Simulation summary

We ran DFT-PBE on beta-Si3N4 (P63 starting geometry) and found that its E − E(P63/m) is 0.00 meV atom⁻¹.